wurtzite AlN, pair made of Ca at the Al position and Ge at the Al position (CaAl–GeAl), charge +1, spin 1/2, about C1 symmetry, nucleus: N with 3 Al at 1.90 to 1.94 Å and 1 Ca at 2.21 Å, with the most spin
functional: r2SCAN on HSE06 geometries
¹⁴N NQCC: 4.68 MHz
local spin population from Voronoi analysis: 0.703 electrons